Simulation summary

## BaRuIn3 (Pm-3m), neutral In vacancy, 40-atom cell, from the pure elements
DFT-PBEsol results
defect formation energy: 2.25 eV

## rhombohedral La3SeO3 (R-3, no. 148), V_O× defect, 28-site supercell, all Δμ = 0 relative to the elemental phases
MS-PBEl results
remark: doubtful: it includes the strain energy of another functional's geometry
defect formation energy: 6.20 eV

## rhombohedral Ca2AgO6I (R3, no. 146), V_Ca× defect (site 2 of 2), 30-site supercell, all Δμ = 0 relative to the elemental phases
DFT (LDA) results
remark: doubtful: it includes the strain energy of another functional's geometry
defect formation energy: 9.19 eV

## trigonal WTi2C2Si (P3m1, no. 156), H_i× defect, 48-site supercell, all Δμ = 0 relative to the elemental phases
r2SCAN+D3(BJ)+SOC results
remark: doubtful: it includes the strain energy of another functional's geometry
defect formation energy: 0.47 eV

## Ga6P5Sb (P3m1), neutral Ga-on-P antisite (site 1 of 5), 48-atom cell, from the pure elements
MACE-MPA-0 (machine-learned potential) results
defect formation energy: 1.27 eV

## Y6ZnTe2 (P-62m), neutral Zn-on-Te antisite, 27-atom cell, from the pure elements
optB88-vdW results
remark: doubtful: it includes the strain energy of another functional's geometry
defect formation energy: 2.39 eV

## Au4AgZn2Al (R-3m), neutral Au vacancy (8-fold site), 32-atom cell, from the pure elements
PET-OMAD-S (machine-learned potential) results
defect formation energy: 0.59 eV

## tetragonal Ba2RhIr3Sn4 (P-4m2, no. 115), V_Sn× defect (site 3 of 3), 30-site supercell, all Δμ = 0 relative to the elemental phases
r2SCAN+SOC results
remark: doubtful: it includes the strain energy of another functional's geometry
defect formation energy: 3.20 eV

## cubic Na16Ba6N (Im-3m, no. 229), Ba_i× defect, 46-site supercell, all Δμ = 0 relative to the elemental phases
r2SCAN+SOC results
remark: doubtful: it includes the strain energy of another functional's geometry
defect formation energy: 0.96 eV

## NbSi4C5 (I-4m2), neutral C vacancy (site 3 of 3), 50-atom cell, from the pure elements
PET-OMat-S (machine-learned potential) results
defect formation energy: 1.17 eV

## NbW4Mo (P3m1), neutral W vacancy (next to 3 Mo, 2 Nb and 3 W), 36-atom cell, from the pure elements
PET-OMat-S (machine-learned potential) results
defect formation energy: 3.33 eV

## Ge3Si2 (Imm2), neutral Ge interstitial, 30-atom cell, Ge-rich
DFT (LDA) results
remark: doubtful
defect formation energy: 3.94 eV